First-principles data

Q: What does DFT-r2SCAN give for a (11-20) slab of CoPt2Cu intermetallic (R3m) (4.0 Å film)?
A: The maximum spin magnetic moment on a single atom is 2.195 μ_B.

Task: estimate the DFT-PBEsol result for Fe substituting for Ni (site 3 of 3) in MoNi5 (Cmmm) (1 in 30).
Answer: DOS near EF (about ±0.4 eV) 1.077 states/eV per atom, DOS spin polarization near EF -6.31 %, net μ_spin per cell 2.519 μ_B and maximum spin magnetic moment on a single atom 1.954 μ_B

Q: What does DFT-PBEsol give for the (10-10) surface of Ta2Nb (P-3m1) (4.0 Å film)?
A: The DOS near EF (about ±0.2 eV) is 1.652 states/eV per atom.

Task: estimate the optPBE-vdW result for a (001) slab of scandium titanium silicide ScTiSi (P4/nmm) (7.2 Å film).
Answer: DOS near EF (about ±0.2 eV) 0.753 states/eV per atom